Calculated properties

compound & space group & case & theory & result & measured \\
\hline
Ca₂PdAu & Fm3̄m & - & r2SCAN meta-GGA & magnetic moment 0.00 μB per atom & - \\
rubidium aluminum molybdate & P3̄m1 & - & r2SCAN meta-GGA & density 3.58 g/cm³; energy above competing phases -19 meV/atom; cohesive energy 5.64 eV/atom & - \\
NaTiF₅ & I2₁2₁2₁ & - & r2SCAN meta-GGA & formation energy -3.50 eV per atom & - \\
ZrFe₆Ge₆ & P6/mmm & double counting: fixed, kelvin: 600 & PBEsol+DMFT at 600 K with a fixed double counting, paramagnetic & paramagnet's gap by DMFT 0.0 eV; mass enhancement by DMFT 2.8; electronic heat capacity coefficient γ by DMFT, per formula unit 226.3 mJ/(mol K²); paramagnet's largest lasting local moment along one axis by DMFT 1.2 μB; largest instantaneous local moment along one axis by DMFT 2.04 μB & - \\
V₅Mn₄Cu & P4/mmm & - & r2SCAN meta-GGA & calculated band gap 0.00 eV & - \\
NaEuHf₂O₆ & Cmmm & - & r2SCAN meta-GGA & largest atomic moment 6.18 μB; magnetisation 0.53 T; size of the spin polarisation at Fermi level 87 %; lead of parallel spins over the best other order 7 meV per magnetic atom & - \\
CaVO3 & P4mm & - & r2SCAN+U+rVV10 & density 4.13 g/cm³; energy above competing phases 73 meV/atom & CaVO3 (perovskite type, Pnma): density 4.291 g/cm³ (X-ray cell volume) \\
ordered K₁.₅Li₀.₅BeF₄ & P3̄m1 & - & r2SCAN meta-GGA & density 2.73 g/cm³; energy above competing phases 2 meV/atom; cohesive energy 4.67 eV/atom & - \\
strontium hafnate & P4mm & - & PBE0 & formation energy -3.44 eV per atom & SrHfO3 (monoclinic): formation enthalpy -1783.6 kJ/mol (298 K) \\
NaTlCl₂ & R3̄m & - & r2SCAN+rVV10 & calculated band gap 3.24 eV & - \\
NaSbSe₂ & R3̄m & - & r2SCAN+rVV10 & density 4.95 g/cm³; cohesive energy 3.06 eV/atom & NaSbSe2 (β, NaCl type, high-temperature modification, Fm-3m): density 4.73 g/cm³ (X-ray density) \\
K₂NiO₂ & Ibam & - & r2SCAN meta-GGA & magnetic moment 0.00 μB per atom & - \\
Zr₃Te₂ & I4/mmm & - & r2SCAN+D4 & density 6.75 g/cm³; energy above competing phases 37 meV/atom; states at Fermi level 0.37 per eV per atom & - \\
VReB & Cmcm & - & GGA-PBE & density 12.43 g/cm³; cohesive energy 7.04 eV/atom; states at Fermi level 0.67 per eV per atom & - \\
KCu₄As₂ & R3̄m & - & r2SCAN meta-GGA & magnetic moment 0.00 μB per atom & - \\
NaSr₂GdTe₄ & R3̄m & - & r2SCAN meta-GGA & volume 35.8 Å³ per atom & - \\